At the HSE12 level, LaB7C (space group P-6m2) shows a density of states within about 0.4 eV of the Fermi level of 0.267 states/eV per atom.
At the GGA-PBEsol level, TaNbCo4Ga2 (space group P4/mmm) shows a magnetic moment of 0.49 μB per atom.
At the HSE level, YScO4(010) (space group Cm) (7.1 Å film) shows an ionization energy of 5.26 eV.
According to optB88-vdW, Ti3Se4(010) (space group C2/m) (8.7 Å film) has a density of states within about 0.2 eV of the Fermi level of 0.880 states/eV per atom.